First-principles data

We ran DFT (r2SCAN) on Hf2GeSiO8 [P3m1] and found that its theoretical direct band gap is 4.427 eV. When CSi7 [P-4m2] is calculated with DFT (LDA), the N(E) within ~0.2 eV of EF is 0.046 states/eV per atom. We ran PET-OMat-S (machine-learned potential) on Al2YBN4 [Pm] and found that its formation energy per atom is -1.16 eV per atom. We ran hybrid DFT (HSE06) on Sn3TiS3Se5 [Pm] (same cell size and shape as ZrSn3S3Se5) (remark: doubtful: so small a gap may close between the k-points) and found that its theoretical band gap Eg is 0.03 eV. We ran DFT (r2SCAN) on ordered ZnSe0.5Te0.5 [R-3m] and found that its atomic volume is 21.1 Å³ per atom. When Bi2SSeTe [R3m] (-0.5% (0001) biaxial strain) is calculated with PBE+D3(BJ), the strain-induced change in total energy is 0.384 meV per atom and the mean in-plane normal stress in the tension-positive convention is -0.415 GPa. We ran DFT (PBE) on YCo4P12 [Im-3] and found that its atomic volume is 13.9 Å³ per atom. We ran DFT (PBEsol) on MgTaScAs [Pmmn] and found that its formation energy per atom is -0.10 eV per atom. We ran DFT (r2SCAN) on Fe3Pd [C2/m] (remark: not the ground state) and found that its N(E) within ~0.4 eV of EF is 1.030 states/eV per atom and its maximum local spin moment is 2.921 Bohr magnetons. We ran MACE-MPA-0 (machine-learned potential) on Al3Cu2Pt [P4/mmm] (shear strain of +2.25% between the [001] and [100] directions) and found that its strain-induced change in total energy is 1.678 meV per atom and its shear stress τ is 1.740 GPa. When NbScAs2 [P-6m2] is calculated with DFT (PBEsol), the lattice constant a is 3.651 angstrom, the lattice parameter c is 12.85 angstrom, the mass density is 6.442 g/cm³, the avg. NN distance rNN is 2.626 angstrom, the shortest Sc nearest-neighbour distance is 2.637 angstrom and the maximum distance from Sc to its first-shell neighbors is 2.703 angstrom. When Ti3SrBa2O9 [Cmmm] (uniaxial [010] strain of -1.2%) is calculated with DFT (PBE), the strain-induced change in total energy is 1.575 meV per atom and the uniaxial stress (tension positive) is -3.306 GPa. When InPN2 [P3m1] is calculated with DFT (PBE), the mass density is 5.161 g/cm³, the avg. NN distance rNN is 1.932 angstrom, the lattice constant a is 3.593 angstrom, the lattice parameter c is 5.003 angstrom and the P-site bond distance averaged over the first neighbor shell is 1.715 angstrom. When WSn2 [P6422] is calculated with DFT (PBE), the lattice constant a is 5.247 angstrom, the lattice parameter c is 7.523 angstrom, the mass density is 11.70 g/cm³ and the avg. NN distance rNN is 2.924 angstrom. We ran DFT (PBE) on NiPdTi2Si4 [Pm] (shear strain of +6.75% between the [010] and [001] directions) and found that its N(E) within ~0.2 eV of EF is 0.331 states/eV per atom. We ran AM05 on CuMgO2 [P-6m2] (remark: doubtful: a missing or small moment may come from starting with too little spin, or none) and found that its theoretical band gap Eg is 0.00 eV.